First-principles data

tetragonal Ta3Mn intermetallic in P4/mmm, tetragonal by HSE06 => density of states N(E) averaged over approximately EF ± 0.2 eV 0.466 states/eV per atom, Fermi-surface average of vF 6.714 10⁵ m/s
tetragonal Sc2TiNbGe2 (scandium titanium niobium germanide) in P-4m2, tetragonal by BEEF-vdW => density of states N(E) averaged over approximately EF ± 0.2 eV 0.853 states/eV per atom
orthorhombic Zr2AuB2 (zirconium gold boride) in Cmmm, orthorhombic, constrained to the Ti2AuB2 lattice by HSE06 => density of states N(E) averaged over approximately EF ± 0.2 eV 0.263 states/eV per atom
tetragonal Sc2RuCd2 intermetallic in I4/mmm, tetragonal by BLYP (remark: doubtful: it relaxed to a cell whose proportions differ from the given one's by over 8%) => density of states N(E) averaged over approximately EF ± 0.2 eV 0.516 states/eV per atom